Formula & Space group & Case & Functional & Remark & Result \\
\hline
aqueous conversion of Zr(OH)₄(H₂O)₂, NO₃⁻ and H⁺ into Zr(NO₃)(OH)₃(H₂O)₂ plus H₂O & - & ligand, in any protonation state: nitrate & r2SCAN-D4/SMD//B3LYP-D4 with 12 explicit outer waters & not checked against measurements, and ωB97M-V/SMD's mean absolute error on binding constants is 1.8 log units & log10(Keq) at T = 25 °C -0.6 \\
C₆H₆ adsorbed on the Al-terminated (110) surface of γ-TiAl & - & - & rev-vdW-DF2 & this method missed its lab check on binding energies & ΔG of adsorption at 200 °C and a pressure of 10 Pa, harmonic adsorbate model 0.61 eV; ΔG of adsorption at 300 °C and a pressure of 10 Pa, harmonic adsorbate model 0.83 eV; ΔG of adsorption at 400 °C and a pressure of 10 Pa, harmonic adsorbate model 1.04 eV \\
AlN & P6₃mc, hexagonal & wurtzite, uniaxial strain perpendicular to the (101̄0) plane, in-plane lattice parameters fixed & DFT (PBEsol) & not checked against measurements & theoretical strength σth without Poisson contraction (uniaxial strain, first Cauchy stress peak) 44.6 GPa; engineering tensile strain at peak stress 18 % \\
NiSi₂ & Fm3̄m, cubic & randomly distributed B_Si substitutional defects, Si-site fraction 18%, overall site fraction 12.1/100 & DFT (PBEsol) & - & root mean square deviation (RMSD) of atomic positions from the lattice sites 0.18 Å; largest principal strain against the perfect crystal at equal volume (in any cell, uncertain by up to 2 points) 1.1 % \\
fcc Rh Σ5 (210)[001] symmetric tilt grain boundary with Si segregant & - & areal solute density 1.24 atoms/nm² & DFT (PBEsol) & the same calculation in r2SCAN missed its lab check & ΔE_seg of the lowest-energy segregation site vs. the most stable bulk Rh site (negative = favourable) -0.95 eV \\
gaseous IrCl(CO)2 & - & name: dicarbonylchloroiridium & ωB97X-D3(BJ) & - & net Hirshfeld charge on the Ir atom 0.13 e; net Hirshfeld charge on the Cl atom -0.20 e; Hirshfeld charge q(CO) of each carbonyl ligand 0.03 e \\
Si₂H₆ on Si-terminated tetragonal MoSi₂(112) in the presence of preadsorbed oxygen (12.1 × 10¹⁴ atoms/cm²) & - & supercell area of 1.24 nm² & RPBE//rev-vdW-DF2 & the same calculation in rev-vdW-DF2 missed its lab check on clean surfaces; the surface itself rearranges; the layer has a lower arrangement that the search missed; may include a further rebuilding of the surface; it binds differently on the clean surface & change in adsorption energy relative to the clean surface (positive = weaker binding) -0.11 eV \\
clean (100)-oriented TiN surface & - & reaction Ru(tmm)(CO)3 → Ru(tmm)(CO)2* + CO* (Ru(tmm)(CO)3 = tricarbonyl(trimethylenemethane)ruthenium) at a full inhibitor layer of benzenethiol (bound by PhSH → C6H5S* + ½ H2; 2.8 per nm²), less one molecule per cell,, surface cell area 1.78 nm² & rev-vdW-DF2//r2SCAN+rVV10 & not checked against measurements; a spectator ligand has slipped on or left its metal; an unconfirmed saddle & transition-state energy referenced to the reactants at infinite separation 0.58 eV; ETS(inhibited) − ETS(uninhibited), each at its best site 0.87 eV \\
an isolated pair of neutral Nb and Au atoms & - & lowest electronic state found & scalar-relativistic r2SCAN & - & energy separation of the two lowest-lying electronic configurations found at an internuclear distance of 0.8 Å 0.08 eV; energy separation of the two lowest-lying electronic configurations found at an internuclear distance of 0.9 Å 0.10 eV; energy separation of the two lowest-lying electronic configurations found at an internuclear distance of 1 Å 0.36 eV; energy separation of the two lowest-lying electronic configurations found at an internuclear distance of 1.1 Å 0.63 eV; energy separation of the two lowest-lying electronic configurations found at an internuclear distance of 1.2 Å 0.36 eV; energy separation of the two lowest-lying electronic configurations found at an internuclear distance of 1.3 Å 0.01 eV \\
Ru(EtCp)2 adsorbed on Ge(100)-(2×1), with one Cl on each dimer atom & - & coverage 0.78 × 10¹⁴ cm⁻², molecular state & HSE06-D3//r2SCAN+rVV10 & not checked against measurements; the gap nearly closes, so it's sensitive to the cell and method & E_ads (negative for stable adsorption) -0.71 eV \\
zinc-blende-type Al₀.₇₅Sc₀.₂₅N alloyed with Lu at a cation fraction of 4.17% & - & stress-free, Al₃₄Sc₁₂Lu₂N₄₈ SQS supercell, one configuration & HSE06 on r2SCAN+rVV10 geometries & not checked against measurements & total energy relative to the wurtzite structure 116.5 meV per formula unit \\
hydrogen-terminated 4H-SiC(0001) surface with one H bonded to each topmost Si & - & bis(cyclopentadienyl)ruthenium adsorbed, surface cell area 0.98 nm² & ωB97M-V//r2SCAN+rVV10 & not checked against measurements; on the hexagonally stacked one of this polytype's two terraces & molecular adsorption energy (negative if bound) -0.51 eV \\
amorphous SiO2 with 4.1 OH per nm² & - & reaction O-H* + HfI4 → O-HfI3* + HI at a full inhibitor layer of acetic acid (bound by AcOH + OH* → C2H3O2* + H2O; 3.4 per nm²), less one molecule per cell,, 1.45 nm² cell & optB88-vdW//r2SCAN+rVV10 & not checked against measurements; one patch of a glass that a learned potential made; the slab has a lower form & ΔE_rxn (separated reactants → adsorbed products) -1.26 eV \\
low-density amorphous structure of InGaZnO₄ at 5.53 grams per cubic centimetre & - & Ga atom (bonded to 4 O; 2.37 Å from the defect) at interstitial H (charge +1; as a hydroxyl; nearest metals Ga at 2.4 Å, Ga at 2.6 Å, Zn at 2.6 Å, Zn at 2.9 Å and Ga at 3.0 Å) & LAK on r2SCAN geometries & such values missed their lab check; a learned potential made the glass & quadrupole interaction constant C_Q of the ⁷¹Ga nucleus -18.6 MHz \\
reaction of HF with SiF₃–OGe(OH)₃ (model compound for oxidized SiGe) that cleaves the Si–O linkage in aqueous solution & - & 1 M etchant, 3 more waters treated explicitly, associative channel & LC-ωPBE-D3(BJ)/SMD//B3LYP-D4 & this method missed its lab check & Int3 adduct free energy vs. free reactants (25 °C) 0.5 kJ mol⁻¹; free energy ΔG of the fourth reaction intermediate referenced to infinitely separated reactants (adduct, 25 °C) 18.4 kJ mol⁻¹; relative Gibbs energy of transition state 5 (Si–O scission, 25 °C, separated reactants = 0) 25.0 kJ mol⁻¹; ΔGPC relative to isolated reactants (T = 25 °C) 4.2 kJ mol⁻¹ \\
surface reaction CH₂N(ads) → CH₂(ads) + N(ads) on C49-TiSi₂(021) with Si termination (lattice parameters a < c < b) & - & - & optB88-vdW//rev-vdW-DF2 & the same calculation in rev-vdW-DF2 missed its lab check & barrier height from the adsorbed reactant to the transition state 0.83 eV \\
amorphous In-Zn oxide (In:Zn = 1:2) & - & In atom (bonded to 6 O; 3.48 Å from the defect) at an O vacancy (charge +2; the missing O was bonded to 4 In; nearest metals In at 2.4 Å, In at 2.4 Å, In at 2.5 Å, In at 2.7 Å and Zn at 3.0 Å) & DFT (r2SCAN) & not checked against measurements; a learned potential made the glass; the structure isn't a minimum in HSE06; without the cell's charged background, about 0.2 eV higher per unit of positive charge; with the core hole its sign may differ & ΔEB(In 1s, initial state) with respect to the pristine-film In average -0.11 eV; In 1s binding energy shift without final-state effects, relative to the same atom in the absence of the defect -0.10 eV \\
gas-phase reaction SnMe3(NHiPr) → SnHMe3 + HN=CMe2 & - & - & r2SCAN-D4//PBE0-D3(BJ) & not checked against measurements & HTS − H_reactants at 298 K, single step 212.6 kJ mol⁻¹ \\
In-Ga-Zn oxide (amorphous, 4:1:1 metal atomic ratio) & - & In atom (bonded to 5 O at 2.04 to 2.29 Å), undefected host, quenched structure no. 4 & DFT (r2SCAN) & such values missed their lab check, which had only other elements; a learned potential made the glass; the sign means little, as η is near 1 & nuclear quadrupole interaction constant C_Q(¹¹⁵In) 146 MHz; electric field gradient asymmetry parameter 0.92 \\
gaseous hafnium tetrabromide (HfBr4) & - & Hf atom (bonded to 4 Br), free gas-phase molecule & RPBE ΔSCF on r2SCAN+rVV10 geometries & its lab check passed, but lacked some of these elements; its calibration, in a metal, may not carry over; less sure for a transition metal in a compound & vacuum-referenced Hf 4f7/2 core-level binding energy calibrated against one experimental peak 23.48 eV \\
monoclinic Ga₂O₃ & - & nitrogen–vacancy defect pair (NO–VO), ground-state configuration in each charge state & DD-r2SCAN & its two charges lie on unlike sites or axes; not checked against measurements & transition level ε(-1/+1) measured from the VBM 3.89 eV; dε(+1/-1)/dP, referenced to the VBM -19 meV/GPa; pressure coefficient of the depth of the (+1/-1) charge transition level below the conduction band edge 64 meV/GPa \\
the reaction Nb(CH3)2Cl2* → Nb(CH3)Cl2* + CH3* on Si-terminated NbSi2(10-12) & - & - & r2SCAN+rVV10//rev-vdW-DF2 & this method puts whole depositions too far uphill; the surface itself rearranges & ΔrE for separately adsorbed species -1.36 eV \\
tBuOH adsorbed on bare NiSi(010), in the setting Pnma, whose b is the shortest axis & - & coverage 0.89 × 10¹⁴ cm⁻², molecular state & vdW-DF2 & not checked against measurements; the thin slab distorts; the surface is metastable, as it has a lower form & E_ads (negative for stable adsorption) -0.72 eV \\
asymmetric Σ11 (554)/(1̄1̄8) [11̄0] tilt grain boundary in face-centered cubic aluminum & - & - & RPBE & the same calculation in r2SCAN missed its lab check & grain boundary energy 0.351 J m⁻² \\